Task: estimate the HISS result for a neutral vacant titanium site in tetragonal Ti4MnSe8 in I-4m2 (26-atom cell).
Answer: total magnetization of the cell 10 μ_B and largest atomic spin magnetic moment 4.389 μ_B

Task: estimate the r2SCAN+D3(BJ) result for a vanadium atom occupying a tungsten lattice site (site 2 of 2) in hexagonal WMoS3Se in P-6m2 (1 in 6) (remark: doubtful).
Answer: total magnetization of the cell 0.203 μ_B and largest atomic spin magnetic moment 0.144 μ_B